SiH2OCH(CH2N(CH3)2)(CH3)* → dmap* + SiH2* on Si-terminated NiSi2(111), dmap: 1-dimethylamino-2-propoxide by r2SCAN+rVV10//rev-vdW-DF2 (remark: the same calculation in rev-vdW-DF2 missed its lab check) => ETS − EIS, with the adsorbed reactant as initial state 0.89 eV
Ta–ligand bond scission in Ta(CH3C(CH2)CH3)Cl4* giving TaCl4* + CH3C(CH2)CH3* over Al-terminated Al3Ta(110) by rev-vdW-DF2 (remark: this method missed its lab check) => ETS − EIS, with the adsorbed reactant as initial state 0.33 eV
reaction TaH2Cp2* → TaHCp2* + H* on Si-terminated TaSi2(10-12) by RPBE//rev-vdW-DF2 (remark: the barrier may be too low, as DFT didn't follow the whole path; the barrier may be far too high, as the path may not begin at the reactant's lowest pose) => ETS − EIS, with the adsorbed reactant as initial state 0.81 eV
the reaction hfac* → CF2C(O)CHC(CF3)O* + F* on Ru(0001), hfac: hexafluoroacetylacetonate by rev-vdW-DF2 (remark: this method missed its lab check) => ETS − EIS, with the adsorbed reactant as initial state 0.68 eV
reaction WH2Cp2* → WH2(cyclo[CCHCHCHCH])(Cp)* + H* on W(110) by r2SCAN+rVV10//rev-vdW-DF2 (remark: the same calculation in rev-vdW-DF2 missed its lab check; it probably has a faster way to split) => ETS − EIS, with the adsorbed reactant as initial state 0.83 eV, apparent activation barrier, referenced to the gas-phase reactant -4.70 eV
the reaction SiClF2* → SiClF* + F* on Si-terminated C49-TiSi2(021) (axes a < c < b) by r2SCAN+rVV10//rev-vdW-DF2 (remark: the same calculation in rev-vdW-DF2 missed its lab check) => ETS − EIS, with the adsorbed reactant as initial state 0.81 eV
scission of surface-bound CHNH2 into surface-bound NH2 and CH on the N/Ti termination of TiN(100) by r2SCAN+rVV10//rev-vdW-DF2 (remark: the same calculation in rev-vdW-DF2 missed its lab check) => ETS − EIS, with the adsorbed reactant as initial state 0.96 eV
the reaction Mo(N(CH3)2)* → Mo* + N(CH3)2* on Mo(110) by rev-vdW-DF2 (remark: this method missed its lab check) => ETS − EIS, with the adsorbed reactant as initial state 0.48 eV
CH3NHCCH2(a) → CH2CNHCH2(a) + H(a) on the Rh(111) facet by rev-vdW-DF2 (remark: this method missed its lab check) => ETS − EIS, with the adsorbed reactant as initial state 0.71 eV
cleavage of adsorbed SiHOC(CF3)(CHC(CF3)(O)) into surface-bound hexafluoroacetylacetonate and SiH on the (211) face of iridium, hfac: hexafluoroacetylacetonate by optB88-vdW//rev-vdW-DF2 (remark: the same calculation in rev-vdW-DF2 missed its lab check) => ETS − EIS, with the adsorbed reactant as initial state 0.65 eV
elementary step Si2Cl6* + * → SiCl2SiCl3* + Cl* on tetragonal MoSi2(112) with Si termination by optB88-vdW//rev-vdW-DF2 (remark: the same calculation in rev-vdW-DF2 missed its lab check; the saddle is mainly another motion than the bond's breaking) => ETS − EIS, with the adsorbed reactant as initial state 0.30 eV, apparent activation barrier, referenced to the gas-phase reactant -0.43 eV
formation of SiIOC(CH3)(CHC(CH3)(O))* and I* from SiI2OC(CH3)(CHC(CH3)(O))* on the PtSi(011) surface terminated by Si atoms (axes chosen so that b < a < c) by r2SCAN+rVV10//rev-vdW-DF2 (remark: the same calculation in rev-vdW-DF2 missed its lab check) => ETS − EIS, with the adsorbed reactant as initial state 0.21 eV
reaction cyclo[CCHCHCHCH]* → cyclo[CCCHCHCH]* + H* on Al/Sc-terminated Al3Sc(111) precovered with 13.8 Al per nm², surface cell area 1.16 nm² by rev-vdW-DF2 (remark: this method missed its lab check on clean surfaces' barriers) => ETS − EIS, with the adsorbed reactant as initial state 1.04 eV, ΔETS relative to the clean surface (gas-phase reference for both) 0.39 eV
formation of C2H4* and H* from C2H5* on the Mo/N-terminated β-Mo2N(001) slab by RPBE//rev-vdW-DF2 => ETS − EIS, with the adsorbed reactant as initial state 0.57 eV
reaction AlH2(dmap)* → AlH2* + dmap* on Cu(111), dmap: 1-dimethylamino-2-propoxide by rev-vdW-DF2 (remark: this method missed its lab check; only an estimate, as no saddle converged; further bonds break past the saddle) => ETS − EIS, with the adsorbed reactant as initial state 2.02 eV, apparent activation barrier, referenced to the gas-phase reactant 0.38 eV
*Nb(CH3)2Cl → *Nb(CH3)Cl + *CH3 on the Si-terminated (10-12) facet of NbSi2 by r2SCAN+rVV10//rev-vdW-DF2 (remark: the same calculation in rev-vdW-DF2 missed its lab check; the surface itself rearranges) => ETS − EIS, with the adsorbed reactant as initial state 0.62 eV
dissociation of adsorbed SiCl2N(CH3)2 into adsorbed N(CH3)2 and SiCl2 on the Si-terminated (112) surface of tetragonal WSi2 by r2SCAN+rVV10//rev-vdW-DF2 (remark: the same calculation in rev-vdW-DF2 missed its lab check) => ETS − EIS, with the adsorbed reactant as initial state 0.41 eV
SiI2CH2CHCH2* → SiICH2CHCH2* + I* on Ni/Si-terminated NiSi(111) by optB88-vdW//rev-vdW-DF2 (remark: the same calculation in rev-vdW-DF2 missed its lab check) => ETS − EIS, with the adsorbed reactant as initial state 0.10 eV
the reaction HF* → F* + H* on Al-terminated θ-CuAl2(001) precovered with 10.9 F per nm², 1.46 nm² cell by RPBE//rev-vdW-DF2 (remark: the surface itself rearranges; the layer rearranges into a lower form than its reference; the layer has a lower arrangement that the search missed; the barrier may be too high, as the path starts above the reactants' lowest state; counts from the reactant's rearranged layer; the top may be too high, as its layer is in a higher form than the reactant's; the search may have missed a lower arrangement of the layer; may include a further rebuilding of the surface; the saddle is mainly another motion than the bond's breaking) => ETS − EIS, with the adsorbed reactant as initial state 0.82 eV
the reaction SiH2F2* → SiH2F* + F* on Si-terminated CoSi2(111) by rev-vdW-DF2 (remark: this method missed its lab check) => ETS − EIS, with the adsorbed reactant as initial state 0.87 eV, apparent activation barrier, referenced to the gas-phase reactant 0.65 eV
the reaction CH3O* → CH3* + O* on Co(0001) by RPBE//rev-vdW-DF2 => ETS − EIS, with the adsorbed reactant as initial state 1.46 eV
Ru–ligand bond scission in Ru(CH3C(O)CC(CH3)O)* forming Ru* and CH3C(O)CC(CH3)O* on RuAl(100) with Al termination by optB88-vdW//rev-vdW-DF2 (remark: the same calculation in rev-vdW-DF2 missed its lab check) => ETS − EIS, with the adsorbed reactant as initial state 0.72 eV
scission of surface-bound C2H5 into surface-bound CH3 and CH2 on the Al/Ni termination of NiAl(110) by r2SCAN+rVV10//rev-vdW-DF2 (remark: the same calculation in rev-vdW-DF2 missed its lab check) => ETS − EIS, with the adsorbed reactant as initial state 1.27 eV
reaction chd* → cyclo[CH2CHCHCHCHCH]* + H* on Si-terminated Mo3Si(110), chd: 1,3-cyclohexadiene by optB88-vdW//rev-vdW-DF2 (remark: the same calculation in rev-vdW-DF2 missed its lab check) => ETS − EIS, with the adsorbed reactant as initial state 0.88 eV, apparent activation barrier, referenced to the gas-phase reactant -0.53 eV